{"formula": "gaseous RhH(chd)", "case": "name: (1,3-cyclohexadiene)hydridorhodium", "xc": "binary-encounter-Bethe (BEB) theory on G0W0 levels//ωB97X-D3(BJ)", "remark": "not checked against measurements", "total electron-impact ionization cross section at 8 eV [Å²]": 0.0943, "total electron-impact ionization cross section at 10 eV [Å²]": 1.26, "total electron-impact ionization cross section at 12 eV [Å²]": 2.83, "total electron-impact ionization cross section at 15 eV [Å²]": 5.77, "total electron-impact ionization cross section at 20 eV [Å²]": 10.8, "total electron-impact ionization cross section at 30 eV [Å²]": 17.7}
{"formula": "reactant-side complex (gas-phase ligand exchange, InF3 + SiCl(CH3)3 → InClF2 + SiF(CH3)3)", "case": "singlet state", "xc": "PBE0-D3(BJ)//ωB97X-D3(BJ)", "remark": "not checked against measurements", "enthalpy at 298 K relative to the separated reactants [kJ/mol]": -80.7}
{"formula": "substitutional Ga at the Ti site 5.1 Å below the Si/Ti-terminated TiSi(210) surface", "case": "axis convention b < c < a", "xc": "rev-vdW-DF2", "height of Ga above the clean surface's top atoms [Å]": -5.26, "displacement of Ga from the lattice site [Å]": 0.27, "distance from Ga to the nearest Si [Å]": 2.44, "Bader charge of Ga [e]": 0.24, "largest displacement of a host atom [Å]": 0.14}
{"formula": "bare WC(0001), ending in W", "case": "ordered monolayer of the phosphonic acid C4H11O3P (R-PO(OH)2 → RPO3H* + ½ H2, R = butyl), coverage 4.55 molecules nm⁻², 1 per surface cell", "xc": "rev-vdW-DF2", "remark": "not checked against measurements", "reaction energy per molecule (from the uncoated surface and the gas, negative if favourable) [eV]": -3.18, "reaction energy per area (from the uncoated surface and the gas, negative if favourable) [eV/nm²]": -14.5, "work function of the uncoated surface [eV]": 5.12}
{"formula": "gaseous VCl2", "case": "name: vanadium dichloride", "xc": "binary-encounter-Bethe (BEB) theory on G0W0 levels//ωB97X-D3(BJ)", "remark": "not checked against measurements", "peak total electron-impact ionization cross section [Å²]": 10.6, "electron energy at the peak of the ionization cross section [eV]": 72}
{"formula": "reaction Rh(Me-amd)(CO)2* → Rh(Me-amd)(CO)* + CO* on Rh(111) precovered with 5.1 C2H5 per nm²", "case": "1.57 nm² cell, Me-amd: N,N'-dimethylacetamidinate", "xc": "optB88-vdW//rev-vdW-DF2", "remark": "the same calculation in rev-vdW-DF2 missed its lab check on clean surfaces' barriers", "energy of the transition state less that on the clean surface, both relative to the gas [eV]": 1.82}
{"formula": "(-111)-oriented monoclinic HfO2 after surface hydroxylation (2.3 × 10¹⁴ terminal and 2.3 × 10¹⁴ bridging OH groups/cm²)", "case": "C atom (in C9H23HfN3; bonded to 2 H, N and C; one of 2 alike) of the adsorbed product of the step O-Hf(NEtMe)3* + O → O-Hf(NEtMe)2(NMeCHMe)* + OH (earlier: Hf(NEtMe)4 binds at O-H and loses NEtMe as HNEtMe), surface coverage 0.76 nm⁻²", "xc": "HSE06 ΔSCF on r2SCAN+rVV10 geometries", "remark": "not checked against measurements; the product may have lower forms", "core-level C 1s binding-energy shift (relative to C bonded to 2 H, N and C in gaseous Hf(NEtMe)4) [eV]": -0.44}
{"formula": "nitrided SiO2 on Si(110)", "case": "Si atom (bonded to 3 O at 1.60 to 1.61 Å and 1 N at 1.73 Å; bonded to the added O; 0.8 Å into the amorphous SiO2 from the interface) at an N dangling bond (backed by two Si) with O in place of the N (charge 0; 0.1 Å into the amorphous SiO2 from the interface) in a stack", "xc": "PBEsol ΔSCF on HSE06 geometries", "remark": "atoms' shifts narrowly missed their lab check; one small model of the interface; the frozen core made Si's shifts 12% too large in test molecules; includes this model's interface dipole", "core-level Si 2p binding-energy shift (relative to the mean line inside the Si without the defect) [eV]": 2.56, "initial-state part of the Si 2p shift (relative to the mean line inside the Si without the defect) [eV]": 0.95, "final-state (screening) part of the Si 2p shift (relative to the mean line inside the Si without the defect) [eV]": 1.61}